Within r²SCAN, CaCeP2 (I41/amd) is found to have a formation energy from the elements of -1.51 eV atom⁻¹.
PtPo7O16 (C2) was studied in r²SCAN, where its formation energy from the elements equals -1.01 eV atom⁻¹.
Ir4Sb9As3 (R3) was studied in r²SCAN+rVV10, where its volume equals 23.5 Å³ per atom.
RbBaYWO6 (P42/mmc) was studied in Boltzmann equation in r²SCAN, where its relative coherence contribution to the lattice thermal conductivity at 300 K (BTE, r2SCAN) equals 8.95 %, its lattice thermal conductivity anisotropy ratio κ_max/κ_min at 300 K (BTE, r2SCAN) equals 1.01, its worst-direction phonon thermal conductivity kph at 300 K (Boltzmann transport, r2SCAN) equals 4.09 W m⁻¹ K⁻¹, its ⟨Γ/ω⟩ (phonon BTE, r2SCAN, 300 K) equals 1.96 % and its average lattice thermal conductivity at 300 K from the Boltzmann transport equation with r2SCAN equals 4.10 W m⁻¹ K⁻¹.
Sr3YO4 (Pm-3m) was studied in r²SCAN, where its mass density equals 5.37 g/cm³, its energy above the convex hull of competing phases equals 167 meV/atom, its cohesive energy Ec equals 5.52 eV atom⁻¹ and its total density of states (TDOS) at EF equals 0.21 per eV per atom.
Rh4Zn3Al (Im-3m) (spin-orbit: if heavy) was studied in phonons alone in r²SCAN, at 300 K, where its r2SCAN electron-phonon resistivity at 300 K, SOC-corrected where applicable equals 4.66 uOhm cm and its r2SCAN electron mean free path at 300 K, including any spin-orbit correction equals 21.3 nm.
Cs8AuTl6In5 (C2/c) was studied in HSE06, where its calculated band-gap energy equals 0.79 eV.
TmHO (P21/c) was studied in r²SCAN, where its volume equals 13.0 Å³ per atom.
Within MPB, on r²SCAN with the gap of HSE06, CuAlGeSiAs4 (I-4) is found to have a minimum waveguide pitch (two guides, λ = 1550 nm) of 959 nm.
LiMnScTi3O8 (R3m) was studied in r²SCAN, where its mass density equals 4.01 g/cm³, its energy above the convex hull of competing phases equals 33 meV/atom and its cohesive energy Ec equals 6.33 eV atom⁻¹.
Within r²SCAN+rVV10, WP6F18 (R-3) is found to have a calculated band-gap energy of 4.76 eV.
Within HSEsol, scheelite-type NaReO4 is found to have a formation energy from the elements of -1.80 eV atom⁻¹. Experimentally, it has a formation enthalpy of -1057.1 kJ/mol (298 K).